First-principles data

We ran GGA-PBEsol on CaRu4Sn6 intermetallic (I-42m) and found that its density of states within about 0.4 eV of the Fermi level is 0.697 states/eV per atom. When the (110) surface of MnP-type PtGe (Pnma) (6.2 Å film) is calculated with HSE (remark: doubtful: it includes the strain energy of another functional's geometry), the surface energy is 1.34 J/m². When NiPtO3 (R-3) is calculated with GGA-PBEsol (remark: not the ground state), the elastic Debye temperature is 423.2 K. When a neutral P vacancy defect (VP) (site 1 of 3) in Ga6N2P3As (P3m1) (calculated in a cell of 36 atoms) is calculated with TM, the largest spin moment on one atom is 0.212 μB. When Mo substituting for Fe (MoFe) (next to 4 Al and 10 Fe) in Fe3Al intermetallic (P4/mmm) (1/24 substitution) is calculated with GGA-PBEsol, the lattice constant a is 2.847 Å, the lattice constant c is 5.587 Å, the mean distance from the doped site to its 14 nearest neighbours is 2.647 Å and the change in volume per atom is -1.984 %. When Pb2CdSTe2 (P-3m1) is calculated with TPSS, the theoretical widest gap near the Fermi level is 0.407 eV and the theoretical gap between filled and empty levels is 0.407 eV. When EuHCl (P4/nmm) is calculated with GGA-PBEsol, the bulk modulus is 48 GPa. When a (10-11) slab of calcium nitride (Ca3N2) (P-3m1) (8.9 Å thick film) is calculated with r²SCAN, the surface energy is 0.77 J/m². When zinc bismuth oxide (ZnBi2O6) (P-31m) is calculated with HSE, the volume is 12.8 Å³ per atom. When Tl substituting for Sn in a sheet of SnPS3 (16.7% Tl) is calculated with GGA-PBEsol, the work function is 5.57 eV. We ran r²SCAN on Sr substituting for Ca in Ca2PdZn4Si3 (P-4m2) (1 in 8) and found that its substitution energy is 0.08 eV. When a (100)-oriented Na2ZnSiSe4 surface (I-4) (13.3 Å thick film) is calculated with GGA-PBEsol, the electron affinity is 3.53 eV.